First-principles data

An added Sn atom (bonded to 6 O at 2.02 to 2.15 Å; 3.3 Å into the amorphous InGaZnO4 from the interface) at Sn on Ga's site (charge +1; 3.3 Å into the amorphous InGaZnO4 from the interface) in a stack of amorphous HfO2 on amorphous InGaZnO4 was studied in PBEsol ΔSCF on HSE06 geometries (remark: atoms' shifts narrowly missed their lab check; one small model of the interface; includes a wider rearrangement of the stack), where its Sn 3d5/2 core-electron binding energy (CEBE) relative to E$_{v}$ of amorphous InGaZnO$_{4}$, after one-point calibration to experiment equals 485.26 eV.